Computed values

When the reaction Al(CH3CH(CH2)CH3)3I* + Cu* → Al(CH3CH(CH2)CH3)2I* + Cu(CH3CH(CH2)CH3)* on Al/Cu-terminated θ-CuAl2(101) is calculated with RPBE//rev-vdW-DF2 (remark: this method puts whole depositions too far uphill; a bond is so stretched that an adsorbate may be little more than its pieces), the reaction energy relative to isolated adsorbed species, without coadsorbate interactions is -0.21 eV. We ran DFT-r2SCAN on TiB2 (P6/mmm) (AlB2-type structure, in tension along [0001], other stresses relaxed) and found that its ε_trans (⊥ load, ⊥ [21̄1̄0]) at ε_axial = +1% is -0.1 %, its ε_trans (⊥ load, ⊥ [21̄1̄0]) at ε_axial = +2.5% is -0.3 %, its ε_trans (⊥ load, ⊥ [21̄1̄0]) at ε_axial = +5% is -0.6 %, its ε_trans (⊥ load, ⊥ [21̄1̄0]) at ε_axial = +7.5% is -0.8 %, its ε_trans (⊥ load, ⊥ [21̄1̄0]) at ε_axial = +10% is -1.0 % and its ε_trans (⊥ load, ⊥ [21̄1̄0]) at ε_axial = +12.5% is -1.2 %. When perovskite-phase SrZrO₃ with Ta occupying 1 of the Zr sites and N occupying 1 of the O sites in 8 formula units (lowest-energy config. found, stress = 0, SG P1, pseudocubic a ≤ b ≤ c, single domain, 0 K, const. strain) is calculated with DFT-PBEsol (remark: the same calculation in r2SCAN+rVV10 missed its lab check; the cell is polar, so this may be a frozen ferroelectric's response), the Tr(ε_static)/3 is 41.5, the a-axis static dielectric constant is 43.7, the εb(0) is 41.1 and the c-axis static dielectric constant is 39.7. When a C dangling bond with three Si neighbors and an added O atom near the polar 4H-SiC/SiO₂ interface (4H-SiC(0001̄) C-face/SiO₂, interface no. 2, 1.0 Å on the semiconductor side) is calculated with DFT-r2SCAN (remark: one site in one model; the site was built around H, so may be tight; a lower structure may be missing; the passivant also bonds to other atoms; not checked against measurements), the binding energy Eb referenced to an isolated O atom, positive for a bound state, with the defect charge unchanged at -1 is 3.89 eV and the E_bind(O) (isolated-atom reference, exothermic positive, EF = E_CBM of 4H-SiC) is 3.89 eV. We ran HSE06 on r2SCAN geometries on an O atom (bonded to 1 In, 1 Ga and 2 Zn; 2.71 Å from the defect) at interstitial H (charge +1; as a hydroxyl; nearest metals Zn at 2.2 Å, In at 2.4 Å, In at 2.6 Å, Ga at 2.6 Å and In at 2.9 Å) in a-InGaZnO (In:Ga:Zn = 3:1:1) (remark: such values missed their lab check; a learned potential made the glass) and found that its ¹⁷O quadrupole coupling constant (C_Q) is 2.03 MHz. We ran r2SCAN-D4/SMD//B3LYP-D4 on the aqueous cleavage of the Ge-Sn bond of GeH2(OH)-SnH3 (a cluster model of GeSn) by F⁻ (3 further explicit waters, etchant at 1 mol/L, direct path with no adduct) (remark: this method missed its lab check) and found that its Gibbs free energy of association of the separated reactants into the reactant complex at 25 °C is 23.7 kJ mol⁻¹, its Gibbs energy of the first transition state relative to the separated reactants (Ge-F forms, Ge-O forms and Ge-Sn breaks, 25 °C) is 100.4 kJ/mol and its ΔG of TS2 vs. separated reactants (H transfer, 25 °C) is 104.5 kJ mol⁻¹. We ran r2SCAN+rVV10//rev-vdW-DF2 on *CHCCHCHC → *CCHCHC + *CH on the Al-terminated (101̄1) facet of Ni₂Al₃ (remark: not checked against measurements) and found that its reaction energy relative to isolated adsorbed species, without coadsorbate interactions is -0.94 eV. We ran DFT-PBEsol on the band of the bend of OH bonded to Hf and In (the higher in wavenumber of 2 such; one mode per cell) at the reacting site before the step O-H* + O-HfCl3* → (O)2HfCl2* + HCl (earlier: HfCl4 binds at O-H and loses Cl as HCl) on a-InGaZnO₄ with 6.9 surface OH sites per nm² (A_cell = 1.2 nm²) (remark: such values missed their lab check in r2SCAN+rVV10; one small patch, and a learned potential made the glass) and found that its wave number (harmonic) is 1178 1/cm. When Cl_C-Sc_Si in 4H-carborundum (4H polytype, charge +1, spin 1/2, on the quasi-cubic site of C and the quasi-cubic site of Si, about Cs symmetry, nucleus: Sc with 4 C at 2.06 to 2.36 Å and 1 Cl at 2.49 Å, part of the defect, 4.11 Å from the atom with the most spin) is calculated with DD-PBE0 on HSE06 geometries, the atomic spin population (Voronoi partitioning) is 0.003 electrons. We ran G0W0@ωB97X-D3(BJ)//ωB97X-D3(BJ) on gaseous IrS3 (name: iridium trisulfide) (remark: not checked against measurements; spin-contaminated) and found that its binding energy of occupied level 7, counted from the highest, with levels of like energy grouped is 11.8 eV, its binding energy of occupied level 8, counted from the highest, with levels of like energy grouped is 12.7 eV, its binding energy of occupied level 9, counted from the highest, with levels of like energy grouped is 12.9 eV, its binding energy of occupied level 10, counted from the highest, with levels of like energy grouped is 13.2 eV, its binding energy of occupied level 11, counted from the highest, with levels of like energy grouped is 13.5 eV and its binding energy of occupied level 12, counted from the highest, with levels of like energy grouped is 14.1 eV. When a Ga atom (with a share of the trapped electrons; neighbours O at 1.89, 1.89 and 1.91 Å; nearest metal Ga at 2.41 Å; 1.41 Å from the defect) at an O vacancy (charge 0; the missing O was bonded to 3 Ga and 1 Zn; nearest metals Ga at 1.4 Å, Ga at 1.8 Å, Zn at 2.6 Å, Ga at 2.8 Å and Ga at 3.5 Å) in amorphous Ga-Zn oxide (Ga:Zn = 5:1) is calculated with LAK ΔSCF on r2SCAN geometries (remark: not checked against measurements; a learned potential made the glass; includes a lasting rearrangement of the glass), the Ga 2p core-level binding energy shift relative to the Ga average in the defect-free film is -0.63 eV. We ran DFT-HSE06 on Zn on Hf's site near the interface of amorphous HfO2 on amorphous InGaZnO4 (0.5 Å into the amorphous HfO2 from interface 2, at a site bonded to 8 O) (remark: one site in one model; includes a wider rearrangement of the stack; involves a charge at which the stack's own anions bond to each other; not converged with the cell's size; this method missed its lab check) and found that its Hubbard U of the defect level, U_eff, with q = +1 as the middle charge state is -0.25 eV and its Hubbard U of the defect level, U_eff, with q = 0 as the middle charge state is 0.61 eV. We ran transition-state theory on rev-vdW-DF2//r2SCAN+rVV10 on the etch step (*Ge)2(*GeH)Ge• + CHF3(g) → (*Ge)2(*GeH)GeF + CHF2(g) (the dangling bond taking F from CHF3) on Ge(100)-(2×1), with one H on each dimer atom (1.28 nm² cell) (remark: r2SCAN+rVV10 missed its lab check on barriers; semilocal DFT tends to lower or remove radicals' barriers) and found that its log base 10 of the number of barrier crossings per second per open site from the gas at 25 °C and 1 Torr is -14.4, its log base 10 of the number of barrier crossings per second per open site from the gas at 250 °C and 1 Torr is -6.7, its log base 10 of the number of barrier crossings per second per open site from the gas at 600 °C and 1 Torr is -2.4, its log10 k (k in s⁻¹, reaction from the adsorbed state, 25 °C) is -6.6 and its log10 k (k in s⁻¹, reaction from the adsorbed state, 250 °C) is 1.9. We ran rev-vdW-DF2 on the fragmentation of surface-bound AlH(CH₃)₂ into surface-bound AlH(CH₃) and CH₃ on Al₃Sc(111) with Al/Sc termination and a pre-existing Sc adlayer of 10.3 atoms nm⁻² (lateral cell area: 1.16 nm²) (remark: this method missed its lab check on clean surfaces' barriers; the program warned about an electronic state; it may split as it lands; further bonds break past the saddle) and found that its ETS − EIS, with the adsorbed reactant as initial state is 0.18 eV. We ran optB86b-vdW on r2SCAN geometries on Ca on Si's site in WSi2 (I4/mmm) (rich limits set by the pure elements or spontaneous vacancies, ignoring other compounds) (remark: not checked against measurements; may not be converged with the cell's size) and found that its Ca impurity formation energy in the W-rich limit, referenced to bulk Ca is 2.87 eV and its Ca impurity formation energy in the Si-rich limit, referenced to bulk Ca is 3.33 eV. When β-Ga2O3 (C2/m) with Ta on 2.5% of the Ga sites (9.5×10²⁰ cm⁻³) (periodic array of neutral dopants, site beside 6 O, at the undoped r2SCAN lattice, site symmetry m, no spin-orbit coupling) is calculated with TASK on r2SCAN geometries (remark: not checked against measurements), the magnetic moment per dopant atom is 1.01 μ_B, the magnetic moment of the tantalum atom is 0.78 μ_B and the magnetic moment μNN on the neighbors of Ta is -0.06 μ_B.